Computed values

Bi6O12Po (R-3) (temperature: 900, bands: hse06, carriers: electrons, doping: 19) was studied in AMSET without the carriers' screening of phonons (r2SCAN's bands fitted to HSE06's, with spin-orbit coupling), where its n-type carrier mobility at 900 K computed with AMSET equals 0.0 cm²/Vs, its electron drift mobility along the second-best axis at T = 900 K from AMSET equals 0.0 cm²/Vs, its ratio of POP to total scattering rate for electrons in the pristine crystal at T = 900 K equals 90 %, its polar optical phonon scattering rate of electrons in the pure crystal at 900 K equals 1282.8 per ps, its electron mobility at n = 10¹⁹ cm⁻³ and 900 K (AMSET) equals 0.0 cm²/Vs and its AMSET n-type conductivity at 900 K for n = 10¹⁹ cm⁻³ equals 0.00 S/cm.
Within AMSET without the carriers' screening of phonons (r2SCAN's bands fitted to HSE06's, with spin-orbit coupling), SiTe2 (I-42d) (temperature: 900, bands: hse06, carriers: electrons, doping: 19) is found to have an n-type carrier mobility at 900 K computed with AMSET of 21 cm²/Vs, an electron drift mobility along the second-best axis at T = 900 K from AMSET of 17 cm²/Vs, a ratio of POP to total scattering rate for electrons in the pristine crystal at T = 900 K of 97 %, a polar optical phonon scattering rate of electrons in the pure crystal at 900 K of 123.2 per ps, an electron mobility at n = 10¹⁹ cm⁻³ and 900 K (AMSET) of 18 cm²/Vs and an AMSET n-type conductivity at 900 K for n = 10¹⁹ cm⁻³ of 28 S/cm.